Calculated properties

optB88-vdW//rev-vdW-DF2 predicts that loss of one H from AlH3(N(CH3)3)* to form AlH2(N(CH3)3)* and H* on molybdenum (110) (remark: this method puts whole depositions too far uphill) has a ΔE_rxn (species adsorbed separately) of -0.10 eV.
r2SCAN+rVV10//rev-vdW-DF2 predicts that the dissociation of adsorbed CH3CH(CH3)OH into adsorbed CH3C(CH3)OH and H on Rh(111) (remark: not checked against measurements; the slab's lower magnetic state isn't used) has a ΔE_rxn (species adsorbed separately) of -0.23 eV.
rev-vdW-DF2//r2SCAN+rVV10 gives the reaction O-H* + HfCp2Cl2 → O-Hf(C5H5)2Cl* + HCl (HfCp2Cl2 = dichlorobis(cyclopentadienyl)hafnium) on amorphous SiO2 with 4.1 OH per nm² (1.45 nm² cell) (remark: not checked against measurements; one patch of a glass that a learned potential made; the slab has a lower form) an adsorbed-product state energy with respect to the isolated reactants of -0.41 eV, a reaction energy between isolated reactants and isolated products of -0.16 eV and a product desorption energy of 0.26 eV.
HSE06-D3(BJ)//r2SCAN+rVV10 gives the reaction Si-H* + SnCl4 → Si-SnCl3* + HCl on Si(110), with one H on each top Si atom (1.25 nm² cell) (remark: not checked against measurements) an adsorbed-product state energy with respect to the isolated reactants of -0.61 eV, a reaction energy between isolated reactants and isolated products of -0.33 eV and a product desorption energy of 0.28 eV.
r2SCAN+rVV10//rev-vdW-DF2 gives the splitting of surface-bound SiBr into adsorbed bromine and silicon atoms on W(110) (remark: not checked against measurements) a ΔE_rxn (species adsorbed separately) of -0.96 eV.
r2SCAN+rVV10//rev-vdW-DF2 predicts that the reaction SiF4* → SiF3* + F* on Ru(0001) (remark: not checked against measurements) has a ΔE_rxn (species adsorbed separately) of -0.14 eV.
HSE06-D3(BJ)//r2SCAN+rVV10 predicts that the reaction O-H* + Hf(NMe2)4 → O-Hf(NMe2)3* + HNMe2 (Hf(NMe2)4 = tetrakis(dimethylamido)hafnium) at a full inhibitor layer of bis(dimethylamino)dimethylsilane (bound by SiMe2(NMe2)2 + 2 H* → SiC4H13N* + C2H7N; 2.0 per nm²), less one molecule per cell, on amorphous WO3 with 4.1 OH/nm² (model of the native oxide on W) (1.46 nm² supercell) (remark: not checked against measurements; one patch of a glass that a learned potential made) has an adsorbed-product state energy with respect to the isolated reactants of -1.28 eV and a reaction energy between isolated reactants and isolated products of -1.80 eV.
r2SCAN+rVV10//rev-vdW-DF2 gives the reaction Ir(MeCp)* + H* → Ir* + MeCpH* on Ir(111) (MeCpH: 1-methylcyclopentadiene) (remark: this method puts whole depositions too far uphill) a ΔE_rxn (species adsorbed separately) of 1.14 eV.
HSE06-D3(BJ)//r2SCAN+rVV10 gives the reaction [C11H19O2]* + MoO2Cl2 → Cl* + [C11H19O2]MoO2Cl* at a full inhibitor layer of 2,2,6,6-tetramethyl-3,5-heptanedione (enol) (bound by Hthd + OH* → C11H19O2* + H2O; 1.8 per nm²), less one molecule per cell, on non-crystalline Al2O3 with 7.2 surface OH groups per square nanometer (1.11 nm² supercell) (remark: not checked against measurements; in the adsorbed product the ligand only bridges to the surface; one patch of a glass that a learned potential made; the slab has a lower form) an adsorbed-product state energy with respect to the isolated reactants of -1.12 eV.
RPBE//rev-vdW-DF2 gives the reaction CH3CH2CHC* → CH3CHCHC* + H* on Al-terminated θ-CuAl2(001) (remark: not checked against measurements) a ΔE_rxn (species adsorbed separately) of 0.31 eV.
RPBE//r2SCAN+rVV10 predicts that the reaction GaCl3(g) → GaCl2* + Cl* (dissociative adsorption; GaCl2 goes to the Ga atom and Cl to the As atom) at a threefold atom at the trench's edge and the dimer atom that it bears (bare Ga and bare As) on clean β2(2×4) reconstruction of GaAs(001) (2.55 nm² surface cell) (remark: not checked against measurements; one fragment hasn't reached its own site; other bonds change too) has an overall reaction energy, from the separated reactants to the product of 0.99 eV.
HSE06-D3(BJ)//r2SCAN+rVV10 predicts that the reaction MoOF4 → MoOF3* + F* at a full inhibitor layer of acetylacetone (enol) (bound by Hacac + NH2* → C5H7O2* + NH3; 3.4 per nm²), less one molecule per cell, on a-Si3N4 with 4.3 NH2/nm² and 4.3 NH/nm² (1.16 nm² supercell) (remark: not checked against measurements; its edge-sharing tetrahedra may be unusually reactive; one patch of a glass that a learned potential made; other bonds change too; the slab has a lower form) has an adsorbed-product state energy with respect to the isolated reactants of -1.17 eV.
RPBE//rev-vdW-DF2 predicts that loss of one H from BH2OC(CH3)(CHC(CH3)(O))* to form BHOC(CH3)(CHC(CH3)(O))* and H* on copper (111) (remark: not checked against measurements) has a ΔE_rxn (species adsorbed separately) of 0.38 eV.
rev-vdW-DF2//r2SCAN+rVV10 predicts that the etch step *ZrF5 + *O + HF(g) + H2O(g) → *ZrF5-F + *O-H + H2O(g) (HF splitting its H-F bond over ZrF5 and O, with H2O as the proton's relay) on fluorine-terminated m-ZrO2(-111) with a F surface density of 18.0 nm⁻² (1.33 nm² surface cell) (remark: not checked against measurements; other bonds change too; the product is barely a minimum; the product isn't quite the equation's; the surface is metastable, as it has a lower form) has an E(adsorbed products) − E(separated reactants) of -0.47 eV and a desorption energy (E_des) of the gas-phase product of 0.69 eV.
HSE06-D3(BJ)//r2SCAN+rVV10 predicts that the reaction O-H* + HfCp2Cl2 → O-Hf(C5H5)2Cl* + HCl (HfCp2Cl2 = dichlorobis(cyclopentadienyl)hafnium) on native copper oxide modeled as Cu2O(100) with 5.6 bridging OH nm⁻² (1.43 nm² supercell) (remark: not checked against measurements) has an adsorbed-product state energy with respect to the isolated reactants of -0.77 eV, a reaction energy between isolated reactants and isolated products of -0.50 eV, a reaction energy from the separated reactants to the separated products, with the surface annealed of -0.70 eV and a product desorption energy of 0.27 eV.
rev-vdW-DF2 gives the reaction Mo(N(CH3)2)4* → Mo(CH3NCH2)(N(CH3)2)3* + H* on Si-terminated tetragonal MoSi2(112) (remark: this method puts whole depositions too far uphill) a ΔE_rxn (species adsorbed separately) of -1.74 eV.
r2SCAN+rVV10 predicts that the reaction O-H* + Ru(EtCp)2 → O-Ru(EtCp)* + EtCpH (Ru(EtCp)2 = bis(ethylcyclopentadienyl)ruthenium) at a full inhibitor layer of butanethiol (bound by BuSH + OH* → C4H9S* + H2O; 5.2 per nm²), less one molecule per cell, on non-crystalline InGaZnO4 with 6.9 surface OH groups per square nanometer (1.16 nm² supercell) (remark: not checked against measurements; a spectator ligand has slipped on or left its metal; one patch of a glass that a learned potential made; the reference layer relaxed to a lower form; the slab has a lower form) has an adsorbed-product state energy with respect to the isolated reactants of 3.15 eV.
PBE0-D3(BJ) on r2SCAN+rVV10 geometries predicts that the reaction Si-O + HF → Si-F + H-O of one molecule with one Si-O bond in amorphous Si42C10O64 cell representing H-free SiOC with 9 at.% C (a single 1.7 Å bond, picked for its low TS energy, between the attacked Si (bound to 3 O, 1 C) and the leaving O (bound to 2 Si, bond angle 125°)) (remark: the same calculation in r2SCAN+rVV10 missed its lab check on reaction energies; the glass is a bond-switching model) has a ΔE_rxn (vs. free molecule + empty glass, negative = favourable) of -1.85 eV.
RPBE//rev-vdW-DF2 predicts that breakdown of Ti(NH)F3 already adsorbed on N/Ti-terminated TiN(100) into TiF3* and NH* (remark: this method puts whole depositions too far uphill) has a ΔE_rxn (species adsorbed separately) of 1.74 eV.
rev-vdW-DF2 on r2SCAN+rVV10 geometries predicts that the reaction Si-O + HF → Si-F + H-O of one molecule with one Si-O bond in Si4O5N2 (amorphous) (a single 1.64 Å bond, picked for its low TS energy, between the attacked Si (bound to 3 O, 1 N) and the leaving O (bound to 2 Si, bond angle 125°)) (remark: the same calculation in r2SCAN+rVV10 missed its lab check on reaction energies; a learned potential made the glass; the attacked bond doesn't fully break) has a ΔE_rxn (vs. free molecule + empty glass, negative = favourable) of -0.42 eV.
rev-vdW-DF2//r2SCAN+rVV10 predicts that the reaction Hf(NMe2)4 → C8H23HfN4* + H* (by C-H scission; Hf(NMe2)4 = tetrakis(dimethylamido)hafnium) at a full inhibitor layer of pyridine (bound by pyridine → C5H4N* + H*; 3.8 per nm²), less one molecule per cell, on bare C54-TiSi2(001) (1.57 nm² cell) (remark: not checked against measurements; the slab has a lower form) has an adsorbed-product state energy with respect to the isolated reactants of 0.00 eV.
optB88-vdW//rev-vdW-DF2 gives dissociation of cyclic CH(SiI2)CHCHCHCH* into (Cp)* + SiI2* on Si-terminated NbSi2(10-12) (remark: not checked against measurements; a bond is so stretched that an adsorbate may be little more than its pieces; the surface itself rearranges) a ΔE_rxn (species adsorbed separately) of 0.35 eV.